Within TASK, rhombohedral IrTe6Br3 in R-3c is found to have a calculated maximum gap around the Fermi energy of 1.657 eV and a calculated energy of the lowest unoccupied state relative to the highest occupied state of 1.657 eV.

The (001) surface of tetragonal NbNi2 in I4/mmm (15.6 Å film) was studied in HSEsol, where its calculated energy band gap equals 0.00 eV.

Within HSE, a sheet of Co2NiTe6 in P-31m (2 layers) (remark: doubtful) is found to have a vacuum work function of 5.09 eV.

A neutral Au-on-Ag antisite in Au5Ag4Zn4 in P-1 (26-atom cell, from the pure elements) was studied in SOGGA11 (remark: doubtful: it includes the strain energy of another functional's geometry), where its ΔE_f equals -0.17 eV.